Hf₃Sc₄O₁₂ [No. 2] by HSE06 -> computed minimum direct energy gap 5.37 eV, computed Eg (with SOC) 5.36 eV